Computed values

* Zn16SbS15 (I-43m), no spin: r2SCAN calculated band gap 0.00 eV